Simulation summary

RPBE run on single Cu adatom on the Re(0001) surface (remark: the same calculation in r2SCAN+rVV10 missed its lab check on barriers) finished: adatom migration barrier for hopping in the most favorable direction = 0.165 eV
rev-vdW-DF2//r2SCAN+rVV10 run on hydroxylated ZrO2(001) of the monoclinic phase, with 7.5 bridging OH groups per nm², reaction O-H* + WF6 → O-WF5* + HF (first ligand exchange), 1.07 nm² supercell (remark: not checked against measurements) finished: binding energy of the reactant to the surface (negative if bound) = -1.14 eV, E_rxn (non-interacting reactants to non-interacting products) = -1.03 eV, energy of the adsorbed products relative to the separated reactants, prior to desorption = -1.67 eV, gaseous product desorption energy = 0.64 eV
HSE run on Ga dangling bond (backed by three N) with Si in place of the Ga near the interface of SiO2 on GaN(1-100), at a depth of 0.6 Å in the GaN from interface 1 (remark: one site in one model; a hybrid's energy for a metal is a doubtful reference; not checked against measurements) finished: passivation reaction energy (negative if exothermic) exchanging atoms with Si and α-Ga (Fermi level at mid-gap of GaN) = -0.03 eV
transition-state theory on ωB97M-V//r2SCAN+rVV10 run on hydroxylated bixbyite In2O3(111), with 3.4 bridging OH per nm², reaction O-H* + InCl3 → O-InCl2* + HCl (first ligand exchange), 1.78 nm² cell (remark: r2SCAN+rVV10 missed its lab check on barriers; a barrierless path may exist; a higher saddle may lie on the way; the products lie above the transition state; the saddle may be that of another motion) finished: log10 of the rate constant in s⁻¹ from the adsorbed state at 100 °C = -9.6, log10 of the rate constant in s⁻¹ from the adsorbed state at 200 °C = -4.8, log10 of the rate constant in s⁻¹ from the adsorbed state at 300 °C = -1.6, log10 of the rate constant in s⁻¹ from the adsorbed state at 400 °C = 0.7
harmonic transition-state theory on RPBE//rev-vdW-DF2 run on reaction Sc(cyclo[C(CH2)CHCHCHCH])(MeCp)2* → Sc(MeCp)2* + cyclo[C(CH2)CHCHCHCH]* on Sc/Si-terminated ScSi(010) (axes c < a < b) (remark: an adsorbate's ring lies on the surface, and has nearly left its metal) finished: 200 °C forward rate constant, log10(k/s⁻¹) = 9.3, 300 °C forward rate constant, log10(k/s⁻¹) = 10.1, 400 °C forward rate constant, log10(k/s⁻¹) = 10.6
ωB97M-V//ωB97X-D3(BJ) run on gas-phase reaction W(NH2)Cl4 + NH3 → W(NH2)2Cl3 + HCl finished: Eckart tunneling coefficient of the highest-lying transition state at 100 °C = 1, Eckart tunneling coefficient of the highest-lying transition state at 200 °C = 1, Eckart tunneling coefficient of the highest-lying transition state at 300 °C = 1, Eckart tunneling coefficient of the highest-lying transition state at 400 °C = 1
HSE run on In_i near the a-HfO2/a-In3GaZn2O8 interface, 5.3 Å into the amorphous HfO2 from interface 1, bonded to 6 O at charge +3, bonded to 1 Hf + 4 O at charge +1 (remark: one site in one model; a metastable level; includes a wider rearrangement of the stack; the defect moves or rebonds away from this site; not converged with the cell's size; this method missed its lab check; includes rebonding) finished: E − EV of amorphous In3GaZn2O8 for the vertical +1 → +2 transition = 0.39 eV, energy gained by relaxing the defect in charge state +2 from the geometry of charge state +1 = 1.72 eV, 1D configuration coordinate offset ΔQ, charge states +2/+1 = 25.2 amu^½ Å
r2SCAN on HSE06 geometries run on h-BN (space group P63/mmc), Be on B's site next to a vacancy of B, at the measured lattice, charge -1, spin 1/2, about C1 symmetry, nucleus: N with 3 B at 1.43 to 1.45 Å, 2.36 Å from the atom with the most spin finished: e²Qq/h (¹⁴N) = 0.35 MHz, Voronoi atomic spin population ρ = 0.047 electrons
rev-vdW-DF2 run on N2 on PF3-precovered Ru(0001) (2.9 PF3/nm²), surface cell area 1.02 nm² (remark: this method missed its lab check on clean surfaces) finished: binding energy to the surface (negative if bound) = -0.77 eV, adsorption energy penalty vs. the clean surface (positive = weaker binding) = -0.03 eV
HSE06 on r2SCAN+rVV10 geometries run on (In, Ta) co-doped SrZrO3 perovskite (1 In and 1 Ta on Zr sites per 8 f.u.), lowest in energy of the arrangements tried, relaxed to σij = 0, P-1 space group (remark: not checked against measurements) finished: calculated E_gap = 4.65 eV
HSE run on O_i near the a-HfO2/a-InGaZnO4 interface, 6.1 Å into the amorphous InGaZnO4 from interface 1, bonded to 1 In + 1 O + 1 Zn at charge 0, bonded to 3 Ga + 1 In at charge -2 (remark: one site in one model; one charge is only metastable; the glass itself may hold the carrier; this method missed its lab check; includes rebonding) finished: 1D configuration coordinate offset ΔQ, charge states 0/-1 = 13.8 amu^½ Å
r2SCAN ΔSCF on r2SCAN+rVV10 geometries run on bare Ir(111), C atom (bonded to 3 H and N; C-N 1.47 Å; one of 5 alike) of intact adsorbed Al(NMe2)3, coverage 0.98 per nm² (remark: not checked against measurements) finished: core-level C 1s binding-energy shift (relative to C bonded to 3 H and N in gaseous Al(NMe2)3, after adding the adsorbate-free surface's work function) = -0.55 eV, initial-state part of the C 1s shift (relative to C bonded to 3 H and N in gaseous Al(NMe2)3, after adding the adsorbate-free surface's work function) = 1.72 eV, final-state (screening) part of the C 1s shift (relative to C bonded to 3 H and N in gaseous Al(NMe2)3, after adding the adsorbate-free surface's work function) = -2.27 eV